DFT results

Ge2 Se1 Te1, 2D slab, +2% in-plane uniaxial strain perpendicular to the shortest lattice vector, other dimensions fixed by LDA+SOC -> CBM depth below vacuum 3.90 eV
ZrMo2O8, sheet, +0.5% biaxial strain in its plane by r²SCAN -> CBM depth below vacuum 5.48 eV